Simulation summary

We ran MACE-MPA-0 (machine-learned potential) on a (001)-oriented tetragonal Sc4O5 surface in I4/m, no. 87 (film 8.6 angstroms in thickness) and found that its surface energy is 0.53 J/m².

We ran DFT-PBEsol on trigonal Be8Se7O in P3m1, no. 156 and found that its extinction coefficient κ (λ = 193 nm) is 2.654 and its direction-averaged n(0) is 2.490.

We ran DFT-r2SCAN on Pb substituting for Tl (site 2 of 2) in YTl2InBr6 in R3 (1 in 6) and found that its substitution energy E_sub is 1.63 eV.

When orthorhombic Au5Ag6Zn in Immm, no. 71 is calculated with PET-OMat-S (machine-learned potential) (remark: without LO-TO splitting), the top zone-centre optical mode is 147 1/cm.

When Pd_In (q = 0) (14-fold site) in monoclinic CaPd6In6 in C2/m, no. 12 (26-atom cell, chemical potentials of the pure elements) is calculated with DFT-r2SCAN, the defect formation enthalpy ΔHf is 0.55 eV.

When Pd_Ni (12-fold site) in tetragonal MgNi3 in P-4m2, no. 115 (5.56% Pd substitution) is calculated with DFT (LDA), the N(E) within ~0.4 eV of EF is 1.162 states/eV per atom.

We ran optB86b-vdW on Cu_i (q = 0) in trigonal SrSbAsO6 in P312, no. 149 (27-atom cell, chemical potentials of the pure elements) (remark: doubtful: it includes the strain energy of another functional's geometry) and found that its defect formation enthalpy ΔHf is 2.82 eV.

We ran DFT-r2SCAN on tetragonal FeRuAg2O8 in I-4, no. 82 and found that its magnetic moment is 0.15 μB/atom.

We ran PET-MAD-S 1.6 (machine-learned potential) on a neutral Ga-on-Mg antisite (next to 8 Au, 2 Ga and 4 Mg) in Mg5Au6Ga in C2/m (24-atom cell, from the pure elements) and found that its defect formation enthalpy ΔHf is 1.07 eV.

We ran DFT (LDA) on a (110)-oriented tetragonal HfZr2CN2 surface in I4/mmm, no. 139 (film 9.1 angstroms in thickness) and found that its N(E) within ~0.2 eV of EF is 0.219 states/eV per atom.

We ran DFT-r2SCAN on monoclinic ordered Cd0.5Zn0.5Se0.5Te0.5 in Cc, no. 9 and found that its average volume per atom is 28.5 Å³ per atom.

We ran DFT-r2SCAN on a (001)-oriented orthorhombic HfTi5Ga6 surface in Immm, no. 71 (film 17.9 angstroms in thickness) and found that its N(E) within ~0.2 eV of EF is 0.724 states/eV per atom.

We ran PET-OMat-S (machine-learned potential) on rhombohedral Y5CN4 in R-3m, no. 166 and found that its enthalpy of formation is -1.42 eV per atom.

When Si_Te (3-fold site) in rhombohedral arsenic(III) telluride (1/21 substitution) is calculated with DFT (LDA) (remark: doubtful: it includes the strain energy of another functional's geometry), the substitution energy E_sub is 1.34 eV.

We ran DFT-PBEsol on a (11-20)-oriented trigonal ordered Hf0.75Ti0.25As surface in P3m1, no. 156 (film 5.6 angstroms in thickness) and found that its average nearest-neighbor distance is 2.517 Å, its distance between the top and bottom atomic planes of the slab is 4.193 Å and its minimum distance between any two atoms is 2.401 Å.

When V_N (q = 0) (next to 4 Ga) in rhombohedral Ga4AlN2As3 in R3m, no. 160 (30-atom cell, chemical potentials of the pure elements) is calculated with vdW-DF2 (remark: doubtful: it includes the strain energy of another functional's geometry), the defect formation enthalpy ΔHf is 0.19 eV.

We ran DFT-r2SCAN on Ga_Cd (site 3 of 3) in monoclinic ordered Cd0.6Zn0.4S0.6Te0.4 in Cm, no. 8 (1/9 substitution) and found that its lattice parameter a is 7.292 Å, its unit-cell edge length b is 4.208 Å, its c is 17.48 Å, its doped-site bond distance d_avg, averaged over the 4 nearest neighbours is 2.561 Å and its relative change in mean atomic volume is -0.171 %.

We ran N12 on Cd_In in hexagonal Mg6In2Ga in P-62m, no. 189 (1/6 substitution) (remark: doubtful) and found that its N(E) within ~0.4 eV of EF is 0.315 states/eV per atom.

We ran DFT-r2SCAN on Cd_Bi in monoclinic Rh3GeBi2 in Cm, no. 8 (1/12 substitution) and found that its substitution energy E_sub is 0.38 eV.

We ran DFT-HSE06 on Mg_Pb in rhombohedral Sc3BPb in R-3m, no. 166 (1/7 substitution) (remark: doubtful: it includes the strain energy of another functional's geometry) and found that its substitution energy E_sub is 2.63 eV.

We ran DFT-PBEsol on V_Hf (q = 0) (next to 6 Se) in trigonal ordered HfSnS1.5Se2.5 in P3m1, no. 156 (36-atom cell, chemical potentials of the pure elements) (remark: doubtful: it includes the strain energy of another functional's geometry) and found that its defect formation enthalpy ΔHf is 7.34 eV.

We ran r²SCAN+rVV10+SOC on V_Nb (q = 0) (6-fold site) in a sheet of Nb2CSSe (supercell size: 35 atoms) and found that its N(E) within ~0.4 eV of EF is 0.287 states/eV per atom.

We ran DFT-HSE06 on tetragonal Pt2CoPdNi4Si4 in I4mm, no. 107 and found that its calculated Eg is 0.00 eV.

When tetragonal Cu4La3SbO4S2Se2 in I4mm, no. 107 is calculated with SevenNet-l3i5+D3(BJ) (machine-learned potential), the bulk elastic modulus is 86 GPa.